{"formula": "Ta", "sg": "Im-3m", "case": "Sb on Ta's site at the 1/2⟨111⟩ screw dislocation, Burgers vector 1/2⟨111⟩, line along ⟨111⟩, one defect per 8.5 Å of line", "xc": "PBEsol", "bulk value of the shortest Sb bond length [Å]": 2.88, "q_Löwdin(Sb), bulk [e]": 0.06}